Simulation summary

Task: estimate the rev-vdW-DF2 result for YGe2SbTe5 (space group P3m1) (at 1 GPa).
Answer: (V − V0)/V0 -2.260 %

Task: estimate the DFT-PBEsol result for Ti₂BiLaO₆ (space group P4/mmm) (at 4 GPa).
Answer: (V − V0)/V0 -2.010 %

Q: What does PBE+D3(BJ) give for Cu2PBr (space group P-6m2) (at 2 GPa)?
A: The (V − V0)/V0 is -4.322 %.

Task: estimate the DFT-PBE result for Nb2AlC MAX phase (space group P63/mmc) (at 12 GPa).
Answer: (V − V0)/V0 -5.827 %